Calculated properties

formula, space group, theory, remark, transverse speed of sound in a polycrystal [km/s], elastic Debye temperature [K]
monoclinic Mg2Al3GaO8, Cm, PBEsol, -, 5.070, 813.2
triclinic LaSeO3F, P-1, PBEsol, -, 1.873, 233.9
cubic CoPt3Si8, Pm-3m, PET-OMat-S (machine-learned potential), -, 1.857, 252.2
ZrTiV2O8, P1, MACE-MPA-0 (machine-learned potential), -, 3.696, 552.3
monoclinic CdHg2ZnS3Se, Pm, Stillinger-Weber (force field), -, 2.110, 242.4
Y2CrN, R-3m, HSE12s, -, 2.925, 350.0
tetragonal InAl4P3As2, I-4m2, LDA, -, 3.451, 409.4
Ca2ZnSSe2, Cmc21, PBEsol, -, 2.027, 226.7
tetragonal SrFeGe, P4/nmm, PBEsol, not the ground state, 1.995, 232.7
BaEu4Sc, P4/mmm, PBEsol, -, 1.361, 134.1
cubic Ca6SnPbNF, F-43m, LDA, -, 3.157, 369.5
Fe3RuSi4, Im-3m, PBEsol, -, 3.985, 599.0
orthorhombic Y2Ru4Ge2AsP, Amm2, PET-OMAD-S (machine-learned potential), -, 2.951, 383.1
monoclinic Na4GaICl4, C2/m, PET-MAD-S 1.6 (machine-learned potential), -, 2.097, 236.1
Ba2HgSOBr2, Cm, HISS+SOC, -, 1.518, 160.4
orthorhombic BeHgZnSe3, Imm2, PBEsol, -, 2.044, 242.0
K2MgGeSe2S2, C2, PET-MAD-S 1.6 (machine-learned potential), -, 2.184, 245.0
EuPtAgGe2, I-4m2, HSE06, not the ground state, 1.953, 238.7
monoclinic Ba5SrS2Se4, C2/m, MACE-MPA-0+D3(BJ) (machine-learned potential), -, 2.339, 238.8
orthorhombic NbVO5, Pmn2_1, HSE06+D3(BJ), -, 3.369, 480.6
orthorhombic Cs3RbAuBr3, Amm2, PBEsol, -, 1.147, 107.3
monoclinic Mg2RhAlIn2, C2/m, PBEsol, -, 2.364, 293.7
tetragonal BaEu4Cd, P4/mmm, PBEsol, -, 1.351, 133.2
triclinic BaSr3N4Cl2, P1, PET-OMAD-S (machine-learned potential), -, 2.253, 274.5
rhombohedral Ir2NiPt2, R-3m, PBEsol, -, 2.657, 368.1
tetragonal Gd3TiO, P-4m2, PBEsol, doubtful, 2.272, 270.9
monoclinic Si2TeS3, C2, PET-MAD-S 1.6 (machine-learned potential), -, 2.455, 274.9
CaAl2Te2Se2, Pnc2, PBEsol, -, 2.005, 220.5
rhombohedral LuScB2O6, R-3, r2SCAN, -, 3.833, 578.6
monoclinic MgCdZn2S4, Cm, MACE-MPA-0 (machine-learned potential), -, 2.522, 299.1
monoclinic HfZr2Ti3Al6, C2/m, PET-OMat-S (machine-learned potential), -, 3.350, 425.5
RhNiAl2, Pmma, PBEsol, -, 3.051, 439.5